Cs2VI5 (Fmm2) by HSE06 -> sizes of the largest moments within atomic spheres (V) 1.94 μB
Sr3CrB3O9 (R-3) by HSE06 -> sizes of the largest moments within atomic spheres (Cr) 2.53 μB
Li2VO9S2 (I4cm) by HSE06 -> sizes of the largest moments within atomic spheres (V) 0.72 μB, sizes of the largest moments within atomic spheres (O) 0.12 μB
CrBeKO3 (P21/m) by HSE06 -> sizes of the largest moments within atomic spheres (Cr) 2.42 μB
Na3Tl2RuO6 (C2/m) by HSE06 -> sizes of the largest moments within atomic spheres (Ru) 0.88 μB
Ce2PbK3S6 (C2/m) by HSE06 -> sizes of the largest moments within atomic spheres (Ce) 0.65 μB
Pd4Ag3SrO12 (Im-3) by HSE06 -> sizes of the largest moments within atomic spheres (Pd) 0.47 μB, sizes of the largest moments within atomic spheres (Ag) 0.12 μB
PtCoSbO6 (P-31c) by HSE06 -> sizes of the largest moments within atomic spheres (Co) 3.15 μB, sizes of the largest moments within atomic spheres (O) 0.12 μB
Nb2Cs3Cl9 (P63/mmc) by HSE06 -> sizes of the largest moments within atomic spheres (Nb) 0.55 μB
TlNiVBr6 (C2) by HSE06 -> sizes of the largest moments within atomic spheres (V) 1.84 μB, sizes of the largest moments within atomic spheres (Ni) 1.64 μB
AgMnCl5 (Cc) by HSE06 -> sizes of the largest moments within atomic spheres (Mn) 3.69 μB, sizes of the largest moments within atomic spheres (Ag) 0.40 μB, sizes of the largest moments within atomic spheres (Cl) 0.17 μB
MgMoF6 (P-31c) by HSE06 -> sizes of the largest moments within atomic spheres (Mo) 1.13 μB